Calculations on the gas-phase reaction of MoI4 with HI giving the oxidative-addition product MoHI5 with ωB97X-D3(BJ) yield a Hirshfeld partial charge on the Mo atom of the first reactant of 0.34 e, a length of the iodine–hydrogen bond that reacts in the second reactant of 1.61 Å, a Mayer bond index for the I-H bond that reacts in the second reactant of 0.99 and a Hirshfeld charge on I in the second reactant of -0.06 e.